DFT results

Compound, Space group, Case, Functional, Remark, Result
elemental silicon (Si), -, "Te_Si, charge +1, spin 1/2, about Td symmetry, nucleus: Si with 4 Si at 2.36 Å, 5.91 Å from the atom with the most spin, mean of 12 alike", PBEsol on HSE06 geometries, probably depends on the cell's size; sensitive to the k-mesh, site spin magnetisation (Voronoi-cell integration) 0.003 electrons
gaseous Ga(iPr), -, name: isopropylgallium, PBE0-D3(BJ)//ωB97X-D3(BJ), -, VIE 7.23 eV
diamond (carbon), -, "Co_C, chemical potentials referenced to the elemental phases", HSE, a hybrid suits this metal reservoir poorly; not checked against measurements, "defect formation energy at mid-gap 7.00 eV; preferred defect charge q with the electron chemical potential at mid-gap 0.00 e; E_f(q = +1, E_F = E_VBM) 5.09 eV; E_f(q = 0, E_F = E_VBM) 7.00 eV; E_f(q = -1, E_F = E_VBM) 10.26 eV; E_f(q = -2, E_F = E_VBM) 14.77 eV"
the aqueous cleavage of the Si-Si bond of Si(SiH3)(OH)2-SiH3 (a cluster model of silicon) by water, -, "3 further explicit waters, in pure water, direct path with no adduct", r2SCAN-D4/SMD//B3LYP-D4, this method missed its lab check, largest free energy barrier at 25 °C measured from the reactants or any preceding minimum 78.1 kJ mol⁻¹; log10(k_Eyring/s⁻¹) per bond at 25 °C in pure water -0.9
gaseous TeI⁺, -, cation of: tellurium monoiodide, ωB97M-V//ωB97X-D3(BJ), -, multiplicity of the most stable spin state 3
cubic nickel disilicide (NiSi2), Fm-3m, "free-standing 0.61 nm diameter [100] nanowire, 12 atoms per unit cell, composition Ni4Si8, T = 300 K, transport along the wire axis", r²SCAN, "not checked against measurements; partly reconstructed from the ideal cut; magnetic here, unlike the bulk, perhaps spuriously; another spin state competes", "Sharvin conductance 2.44 G₀; specific ballistic conductance G_b/A 0.653 ×10¹⁵ S/m²; ballistic conductance per unit area relative to bulk 1.25; conductivity ratio σ/σ_bulk assuming equal, constant relaxation times 0.852; majority-spin ballistic conductance fraction G_maj/(G_maj + G_min) 58 %"
ferroelectric orthorhombic hafnium(IV) oxide, -, "V_O–V_O center, energetically preferred configuration in each charge state", r²SCAN, its two charges lie on unlike sites or axes; not checked against measurements, ε(1+/0) − E_v 3.16 eV; linear pressure coefficient of ε(+1/0) − E_VBM -10 meV/GPa; pressure coefficient of the energy separation from the (+1/0) level up to the CBM 21 meV/GPa
Sr3Ti2O7 (Ruddlesden-Popper), -, "(001) epitaxial film at a biaxial misfit strain of +1%, I4/mmm phase", r2SCAN+rVV10, not checked against measurements, strain-induced energy change ΔE from the zero-stress state 30.0 meV per formula unit; average in-plane stress (tensile positive) 3.1 GPa
an α-In2Se3-type monolayer of In2Se3, -, "at -1% biaxial strain, uniform polarization reversal at fixed lattice, starting with the fourfold metal below and sixfold above, s is the path length over all atoms", r2SCAN+rVV10, not checked against measurements, height of the middle anion above the metals' mean at s = 0.27 Å 0.40 Å; height of the middle anion above the metals' mean at s = 0.55 Å 0.38 Å; height of the middle anion above the metals' mean at s = 0.76 Å 0.36 Å; height of the middle anion above the metals' mean at s = 1.01 Å 0.32 Å; height of the middle anion above the metals' mean at s = 1.25 Å 0.28 Å; height of the middle anion above the metals' mean at s = 1.58 Å 0.21 Å
bare (0001)-oriented β-Si3N4 surface, -, -, r2SCAN on r2SCAN+rVV10 geometries, "the surface is metastable, as it has a lower form", "ion-clamped dielectric constant in the middle of a thin slab, in the out-of-plane direction 4.3"
2H-moly disulfide, -, Pt_Mo, DD-RSH-CAM, "spin-orbit coupling matters here, and is left out; less sure for a partly filled d or f shell; a charge may not be stable", ε(1+/0) − E_v 0.04 eV; E_c − ε(1+/0) 1.43 eV; ε(1-/2-) − E_v 1.37 eV; E_c − ε(1-/2-) 0.10 eV
gaseous B(NH2)2, -, name: diamidoboron, PBE0-D3(BJ)//ωB97X-D3(BJ), not checked against measurements, VIE 7.86 eV; ionization energy (adiabatic) 5.89 eV; adiabatic electron affinity (EA_a) -0.10 eV; vertical detachment energy (VDE) of the anion 0.10 eV
amorphous InGaZnO4 of low density (5.53 g/cm³), -, "Zn atom (bonded to 4 O; 3.35 Å from the defect) at an O vacancy holding two H (charge +2; as one H on metal and a hydroxyl; the missing O was bonded to 1 In and 2 Ga; nearest metals Ga at 1.7 Å, In at 2.2 Å, Ga at 2.5 Å, Zn at 3.0 Å and Ga at 3.5 Å)", r²SCAN, such values missed their lab check; a learned potential made the glass, nuclear quadrupole coupling constant C_Q of ⁶⁷Zn -11.4 MHz; asymmetry η_Q of the quadrupole coupling tensor 0.71
surface reaction TaNBr2(ads) + H(ads) → TaNBr(ads) + HBr(ads) on N-terminated ε-TaN(10-11), -, -, harmonic transition-state theory on optB88-vdW//rev-vdW-DF2, "the same calculation in rev-vdW-DF2 missed its lab check on barriers; only an estimate, as no saddle converged", "log10 of the forward rate coefficient in s⁻¹ per surface site at 200 °C, for unit coverages of the reactants -14.5; log10 of the forward rate coefficient in s⁻¹ per surface site at 300 °C, for unit coverages of the reactants -9.5; log10 of the forward rate coefficient in s⁻¹ per surface site at 400 °C, for unit coverages of the reactants -5.9"
4H-carborundum, P6_3mc, "F_i–F_i center, 4H polytype, charge -1, spin 1/2, about Cs symmetry, nucleus: C with 4 Si at 1.85 to 1.89 Å, 2.7 Å from the atom with the most spin", r2SCAN on HSE06 geometries, this charge is never the stable one; in a test radical the isotropic part was over 25% off the all-electron value, carbon-13 contact hyperfine coupling 10.1 MHz; dipolar ¹³C hyperfine coupling constant T (A∥ = a_iso + 2T) 1.82 MHz
F substituting for one Ti atom at a depth of 0.8 Å in Si/Ti-terminated TiSi(210), -, "axes b < c < a, F relaxes off the site", rev-vdW-DF2, "this method missed its lab check on pure metals; metastable, as the impurity lies lower away from the site", "F-for-Ti substitutional energy with μ(F) = E(HF, gas) − ½E(H2, gas) and μ(Ti) = E(solid Ti) per atom 2.15 eV; segregation energy E_seg with respect to the same type of site at a depth of 5.1 Å (negative if this site is favoured) -1.71 eV"
reaction BH3(PH3)(g) + e⁻ → BH2(PH3)⁺(g) + H⁻(g) + e⁻, -, -, r2SCAN-D4//ωB97X-D3(BJ), not checked against measurements, 0 K thermochemical limit for the reaction 9.99 eV
gas-phase dissociation Al(vinyl)Cl → Al(vinyl) + Cl, -, -, r2SCAN-D4//ωB97X-D3(BJ), not checked against measurements, ΔE_diss(0 K) 3.90 eV
N on O's site in amorphous In-Ga-Zn oxide (In:Ga:Zn = 1:4:1), -, "charge -1, as a nitride ion, with N bonded to Ga at 1.80 Å, Ga at 1.84 Å, Zn at 1.87 Å", r²SCAN, a learned potential made the glass, "ω_max of the defect (harmonic, host fixed) 786 1/cm; Bader charge on that N atom -1.60 e"
bilayer of WSSe (S-W-Se from the bottom) on MoSSe (Se-Mo-S from the bottom) sliding from AbA BaB to AbA CbC stacking, -, "stacking listed bottom to top, anions in uppercase, layers strained to a common in-plane lattice constant", DFT-LDA, not checked against measurements; the LDA lacks long-range dispersion, interlayer binding energy per unit area in the AbA BaB configuration 12.79 meV/Å²
*AlH(CH3)2 + *TaBr5 → *AlH(CH3)2Br + *TaBr4 on Al-terminated Al3Ta(110), -, -, harmonic transition-state theory on rev-vdW-DF2, this method missed its lab check on barriers; further bonds break past the saddle, "log10 of the forward rate coefficient in s⁻¹ per surface site at 200 °C, for unit coverages of the reactants 9.9; log10 of the forward rate coefficient in s⁻¹ per surface site at 300 °C, for unit coverages of the reactants 10.4; log10 of the forward rate coefficient in s⁻¹ per surface site at 400 °C, for unit coverages of the reactants 10.7; 300 °C reverse rate constant per site at unit coverages, log10(k/s⁻¹) 1.1"
W_Mo–V_Te complex in free-standing monolayer 2H-MoTe2, -, -, HSE, "such sites, shapes and spins missed their lab check", nearest-neighbour W–Te distance in charge state -1 2.68 Å; Bader charge on W (q = -1) 0.59 e
adsorbed CF2 on bare Ta(110), -, 0.81 intact molecules per nm², r2SCAN+rVV10, "at best metastable, as a reacted form is lower in r2SCAN+rVV10", "E_def,surf 0.24 eV; E_def(adsorbate) 0.76 eV; adsorbate-surface interaction energy E_int at the adsorbed geometry -3.93 eV; E_c^nl contribution to E_ads -0.21 eV; zero-point energy change upon adsorption (ΔZPE) 0.01 eV; maximum adsorbate vibrational wavenumber (harmonic approximation) 747 1/cm"
Si solute atom at the [1-10]-axis Σ11 symmetric tilt CSL boundary on the (113) plane of fcc Ir, -, "solute at the Ir site with the most free volume, 1 atom per 0.86 nm²", r²SCAN, this method missed its lab check, "solute binding energy relative to a substitutional site in bulk Ir, negative if bound 0.11 eV"
α-quartz SiO2, P3221, "Ir on Si's site, in its lowest form at each charge", r²SCAN, the supercell may bias an open shell's anisotropy; not checked against measurements, "slope of the defect formation energy versus biaxial strain in the (001) plane (tensile positive) for charge state 0 -101 meV/%; strain derivative of the defect formation energy for uniaxial stress along [100] (tensile strain positive), charge state 0, minimum over defect orientations -62 meV/%; maximum ∂E_form/∂ε over orientations, uniaxial tension along [100] with lateral relaxation, charge state 0 -6 meV/%"
adsorbed O adatom on a free-standing pentagonal PdSe2 sheet one layer thick, -, -, r2SCAN+rVV10, not checked against measurements, "defect formation energy in the neutral charge state, with the chemical potential set by O2 gas -0.36 eV"
a-Al2O3 slab with 7.2 surface OH per nm², -, "reaction [C6H6N]* + WCl5 → Cl* + [C6H6N]WCl4 at a full inhibitor layer of aniline (bound by aniline + OH* → C6H6N* + H2O; 4.5 per nm²), supercell area of 1.11 nm²", rev-vdW-DF2//r2SCAN+rVV10, not checked against measurements; one patch of a glass that a learned potential made; the slab has a lower form; the top may be a constrained point on the way into the layer, transition-state energy relative to the separated reactants 2.12 eV; ΔE‡ (from the adsorbed state) 2.54 eV
trigonal Al2 Ca1 Ge2, P-3m1, r²SCAN geometry, LAK + Boltzmann transport with a constant mean free path, "the same calculation in r2SCAN missed its lab check; its Fermi surface is small, so slight doping could change this greatly; the mean Hall coefficient's sign depends on the scattering that is assumed; so anisotropic that a polycrystal's value can lie far from the mean", "ordinary low-field Hall coefficient R_H for B ∥ a at 295 K (negative for electrons) 5.96 ×10⁻¹⁰ m³/C; low-field ordinary Hall coefficient R_H at 295 K for B ∥ c -41.1 ×10⁻¹⁰ m³/C; orientation-averaged normal Hall coefficient at 295 K (low field, negative for n-type conduction) -9.73 ×10⁻¹⁰ m³/C"
gaseous AlMe3(PH3), -, name: trimethyl(phosphine)aluminium, ωB97X-D3(BJ), -, Hirshfeld charge of the aluminum atom 0.41 e; Hirshfeld charge q(CH3) of each methyl ligand -0.23 e; sum of Hirshfeld atomic charges over the phosphine ligand 0.28 e
aqueous reaction of [B(OH)3-F]⁻ with H3O⁺ that splits the B-F bond by acid hydrolysis, -, "1 M etchant, +3 explicit H2O, dissociative route", PBE0-D3(BJ)/SMD//B3LYP-D4, this method missed its lab check, largest free energy barrier at 25 °C measured from the reactants or any preceding minimum 41.1 kJ mol⁻¹; log10 of the reaction rate per bond in 1/s from the Eyring equation at 25 °C with 1 M etchant 5.6
the gas-phase dissociation As(tBu)⁻ → As + tBu⁻, -, -, ωB97M-V//ωB97X-D3(BJ), not checked against measurements, 0 K dissociation energy 3.12 eV
gaseous InMe2(vinyl), -, name: dimethyl(vinyl)indium, ωB97M-V//ωB97X-D3(BJ), not checked against measurements, VIE 9.12 eV; ionization energy (adiabatic) 8.15 eV; adiabatic electron affinity (EA_a) 0.31 eV; vertical detachment energy (VDE) of the anion 1.06 eV